According to ωB97X-D3(BJ), gaseous NiH(dmamp)⁺ (doublet, cation of: (1-dimethylamino-2-methyl-2-propoxo)hydridonickel) has a Ni(center)–H(ligand) distance of 1.430 Å, a Ni–O distance of 1.741 Å, a Ni–N distance of 1.981 Å, a ∠H–Ni–N of 101 deg, a ∠H–Ni–O of 83 deg and a ∠N–Ni–O of 97 deg.